* diamond cubic Si (space group Fd-3m), interstitial Cu, charge 0, spin 1/2, about Td symmetry, nucleus: Si with 4 Si at 2.35 to 2.36 Å, 4.78 Å from the atom with the most spin, mean of 4 alike: DD-PBE0 on HSE06 geometries (remark: probably depends on the cell's size; the isotropic part lacks core polarization) isotropic hyperfine interaction with the ²⁹Si nucleus -63.4 MHz, ²⁹Si anisotropic HFCC A<sub>aniso</sub> (A∥ = A<sub>iso</sub> + 2A_aniso) -2.22 MHz
* 4H-silicon carbide, Mo<sub>i</sub>, 4H polytype, charge +1, spin 1/2, about C3v symmetry, nucleus: Si with 4 C at 1.78 to 2.06 Å and 1 Mo at 2.19 Å, 2.19 Å from the atom with the most spin, mean of 3 alike: PBEsol on HSE06 geometries (remark: the isotropic part lacks core polarization) isotropic hyperfine interaction with the ²⁹Si nucleus 8.60 MHz, ²⁹Si anisotropic HFCC A<sub>aniso</sub> (A∥ = A<sub>iso</sub> + 2A_aniso) -1.66 MHz